DFT results

compound & system & method & remark & result \\
\hline
Si(NH2)3–N(CH3)2 + H2O (aqueous Si–N cleavage assisted by H3PO4, SiCN cluster model) & 3 additional explicit H₂O, etchant at 1 mol L⁻¹, associative reaction path & r²SCAN-D4/SMD//B3LYP-D4 & this method missed its lab check; the change with temperature is unreliable; probably overstates the barrier, as another protonated group would leave first; ωB97M-V's Si-N barriers are far below those from measured etch rates & log10 of the per-bond transition state theory rate in s⁻¹ at 80 °C in 1 M etchant 0.9; log10 of the per-bond transition state theory rate in s⁻¹ at 160 °C in 1 M etchant 3.3 \\
amorphous In-Zn oxide (In:Zn = 5:1) & In atom (bonded to 6 O at 2.09 to 2.37 Å), defect-free, quenched sample 2 & DFT-r2SCAN & such values missed their lab check, which had only other elements; a learned potential made the glass & QCC C_Q for In-115 -227 MHz; electric field gradient asymmetry parameter 0.03 \\
amorphous In-Ga-Zn oxide (In:Ga:Zn = 4:2:3) & In atom (bonded to 6 O; to 5 O without the defect; 3.79 Å from the defect) at an O vacancy (charge 0; the missing O was bonded to 1 In, 1 Ga and 1 Zn; nearest metals Ga at 1.5 Å, In at 1.7 Å, Zn at 2.3 Å, In at 3.2 Å and Zn at 3.4 Å) & HSE06 on r²SCAN geometries & such values missed their lab check, which had only other elements; a learned potential made the glass & QCC C_Q for In-115 197 MHz \\
CHCN* fragmentation step giving CH* + CN* on an Mo(110) slab & - & rev-vdW-DF2 & this method missed its lab check & activation energy (Ea) relative to the adsorbed reactant state 0.45 eV \\
the gas-phase dissociative ionization e⁻ + CH2FCN → CH2FC⁺ (rearranged) + N + 2 e⁻ & parent molecule: fluoroacetonitrile & r²SCAN-D4//ωB97X-D3(BJ) & - & minimum energy thermochemically required for the reaction at 0 K 15.20 eV \\
the gas-phase dissociative ionization e⁻ + TaF5(NCMe) → TaF4(NCMe)⁺ + F + 2 e⁻ & NCMe: acetonitrile & PBE0-D3(BJ)//ωB97X-D3(BJ) & not checked against measurements & minimum energy thermochemically required for the reaction at 0 K 12.10 eV \\
P42/nmc HfO2 containing 6.25 cation% Al, 6.25 cation% Y and compensating vacancies on 3.12% of O sites & fully relaxed, single Hf28Al2Y2O62 SQS & r²SCAN+rVV10 & the tetragonal cell is distorted, and is tetragonal only on average & average effective coordination number of O 3.3; mean bond distance of O to its bonded neighbours 2.113 Å \\
amorphous InGaZnO4 quenched at 270 K/ps & Ga atom (bonded to 4 O at 1.82 to 1.88 Å), quenched sample no. 8, free of defects & DFT-r2SCAN & such values missed their lab check; a learned potential made the glass & C_Q(⁷¹Ga) 14.1 MHz; electric field gradient asymmetry parameter 0.89 \\
reaction between surface-bound Zn(C2H5) and H that leaves Zn and C2H6 adsorbed on the (110) plane of tungsten & - & optB88-vdW//rev-vdW-DF2 & the same calculation in rev-vdW-DF2 missed its lab check; a lower path, on which other bonds change too, may exist & Ea relative to separately adsorbed reactants 1.53 eV \\
gaseous Si2H5 & name: disilanyl radical & ωB97M-V//ωB97X-D3(BJ) & - & adiabatic ionization potential 7.50 eV \\
reaction Ru(tmm)(CO)3* → Ru(CO)3* + tmm* on Ru(0001) precovered with 1.9 tmm per nm² & 1.59 nm² cell, tmm: trimethylenemethane & RPBE//rev-vdW-DF2 & DFT didn't follow the whole path & activation energy (Ea) relative to the adsorbed reactant state 1.59 eV; transition-state energy relative to the gas-phase reactant 1.44 eV \\
an isolated pair of neutral O and S atoms & lowest electronic state found, spin-unrestricted & scalar-relativistic r²SCAN & - & ⟨S²⟩ at 0.1 Å 2.01; ⟨S²⟩ at 0.125 Å 0.00; ⟨S²⟩ at 0.15 Å 0.00; ⟨S²⟩ at 0.2 Å 0.00; ⟨S²⟩ at 0.25 Å 0.00; ⟨S²⟩ at 0.3 Å 0.00 \\